Computed values

Task: estimate the SevenNet-l3i5 (machine-learned potential) result for ZnCuO2 [P4/mmm].
Answer: volume 9.8 A^3/atom

Q: What does HSEsol give for a neutral Na vacancy in NaNiSO4F [C2/c] (32-atom cell) (remark: not the ground state)?
A: The calculated largest spacing between adjacent energy levels near the Fermi level is 3.692 eV, the calculated E_LUMO − E_HOMO is 0.345 eV, the total spin magnetic moment of the cell is 7 μ_B and the highest spin moment of any atom is 1.737 μ_B.